At the r²SCAN+rVV10 level, the ligand transfer F* + SiHCl(CH3)2 → Cl* + SiHF(CH3)2, which hands Cl to a top Zn atom (originally bonded to 5 F) on ZnF2(110) (1.65 nm² cell) shows a Cl-Zn separation at the saddle point (bond formed in the reaction) of 2.31 Å, a Si-F separation at the saddle point (bond formed in the reaction) of 2.05 Å, a Si-Cl separation at the saddle point (bond broken in the reaction) of 2.38 Å and an ω_imag at the TS, lower bound on its absolute value of 167 cm^-1.
At the r²SCAN+rVV10 level, the ligand transfer O* + COCl2 → O-COCl* + Cl*, which hands Cl to a top Zn atom (originally bonded to 3 O) on bare wurtzite ZnO(10-10) (1.34 nm² cell) shows a Cl-Zn separation at the saddle point (bond formed in the reaction) of 3.62 Å, a C-O separation at the saddle point (bond formed in the reaction) of 2.13 Å, a C-Cl separation at the saddle point (bond broken in the reaction) of 1.75 Å and an ω_imag at the TS, lower bound on its absolute value of 137 cm^-1.